Computed values

tetragonal ZrCo2Si2 [I4/mmm, no. 139], -2.25% strain along [110], no Poisson relaxation / PBEsol / min. optical phonon freq. at Γ (imag. as negative): 176.3 1/cm
Na8SeS3 [Pm-3m] / PBE / min. optical phonon freq. at Γ (imag. as negative): 96.64 1/cm
cubic Cu2Mg [Fd-3m, no. 227], under an applied pressure of 5 GPa / RPBE / min. optical phonon freq. at Γ (imag. as negative): 112.5 1/cm
monoclinic Ga4InAlAs6 [Cm, no. 8], (001) biaxial strain, ε_∥ = +3.6%, ε_⊥ = 0 / MACE-MPA-0 (machine-learned potential) / min. optical phonon freq. at Γ (imag. as negative): 57.47 1/cm
BSb, 2D sheet / PBE (remark: doubtful) / min. optical phonon freq. at Γ (imag. as negative): 76.04 1/cm
orthorhombic NbPb2ScO6 [Amm2, no. 38], biaxially strained by +2% in the (001) plane / PBEsol / min. optical phonon freq. at Γ (imag. as negative): 36.45 1/cm / mean clamped-ion dielectric constant: 6.270 / n_avg (long-wavelength limit, mean over directions): 2.504
GaB2As3 [Imm2], +1% biaxial strain in the (001) plane, other dimensions held / PET-OMat-S (machine-learned potential) / min. optical phonon freq. at Γ (imag. as negative): 104.8 1/cm
orthorhombic ordered Si0.5Ge0.5 [Pmma, no. 51], -2.4% strain along [001], no Poisson relaxation / PBEsol / min. optical phonon freq. at Γ (imag. as negative): 87.54 1/cm
ScInN2 [P4/mmm], +1.5% uniaxial strain along [001] / PBEsol / min. optical phonon freq. at Γ (imag. as negative): 150.6 1/cm
2H-MoTe2 / rev-vdW-DF2 / min. optical phonon freq. at Γ (imag. as negative): 24.61 1/cm
orthorhombic VTa3O10 [Amm2, no. 38], [001]–[100] shear strain: +3% / PBEsol / min. optical phonon freq. at Γ (imag. as negative): -94.13 1/cm / mean clamped-ion dielectric constant: 4.670 / n_avg (long-wavelength limit, mean over directions): 2.161
tetragonal Ga5In5CoLa2 [I-4m2, no. 119] / PET-OMat-S (machine-learned potential) / min. optical phonon freq. at Γ (imag. as negative): 24.45 1/cm
rock salt GdN, biaxially strained by +1% in the (110) plane / PET-OMat-S (machine-learned potential) / min. optical phonon freq. at Γ (imag. as negative): -70.35 1/cm
YAlO3 [R32], +1.2% uniaxial strain along [1-100] / r2SCAN / min. optical phonon freq. at Γ (imag. as negative): 122.3 1/cm
rhombohedral Cu3AuO2 [R-3m, no. 166] / PBE / min. optical phonon freq. at Γ (imag. as negative): 65.72 1/cm
trigonal HfSi7C8 [P3m1, no. 156] / PBE / min. optical phonon freq. at Γ (imag. as negative): -28.06 1/cm
MAB phase Mo2AlB2 [Cmmm] / PBEsol / min. optical phonon freq. at Γ (imag. as negative): 214.0 1/cm
CdHgSeTe [R3m], +2% biaxial strain in the (0001) plane / PBE / min. optical phonon freq. at Γ (imag. as negative): 26.06 1/cm
trigonal GaInSSe [P-3m1, no. 164], biaxially strained by +2.4% in the (0001) plane / PET-MAD-S 1.6+D3(BJ) (machine-learned potential) / min. optical phonon freq. at Γ (imag. as negative): 21.66 1/cm
monoclinic Lu2PCl2Br [P2/m, no. 10] / PET-OMat-S+D3(BJ) (machine-learned potential) / min. optical phonon freq. at Γ (imag. as negative): -55.97 1/cm
Mg3ZnO4 [Cmmm], -0.8% uniaxial strain along [010] / PBE / min. optical phonon freq. at Γ (imag. as negative): 147.7 1/cm
tetragonal Al6WTa [P4/mmm, no. 123] / r2SCAN / min. optical phonon freq. at Γ (imag. as negative): 108.4 1/cm
trigonal Ag2AuNi3 [P-3m1, no. 164] / MACE-MPA-0 (machine-learned potential) / min. optical phonon freq. at Γ (imag. as negative): 60.65 1/cm
rock salt YAs, uniaxial [001] strain of -1.5% / PBE / min. optical phonon freq. at Γ (imag. as negative): 174.1 1/cm